## HgSbP [Cm], +1.6% [010] uniaxial strain
rVV10 results
lowest Γ-point phonon frequency excluding acoustic modes (imaginary reported as negative): 27.36 cm^-1

## ordered Mg0.5Zn0.5Te [Pmc21]
r²SCAN+D3(BJ)-ATM results
lowest Γ-point phonon frequency excluding acoustic modes (imaginary reported as negative): 38.72 cm^-1
⟨ε∞⟩: 6.171
directionally averaged long-wavelength refractive index: 2.484

## SrHg3Ga [I4mm]
HSE06 results
lowest Γ-point phonon frequency excluding acoustic modes (imaginary reported as negative): 29.52 cm^-1

## ordered Sn0.25Ge0.5Si0.25S2 [P-4]
r2SCAN results
lowest Γ-point phonon frequency excluding acoustic modes (imaginary reported as negative): 64.72 cm^-1
⟨ε∞⟩: 5.189
directionally averaged long-wavelength refractive index: 2.278
ne − no: 0.067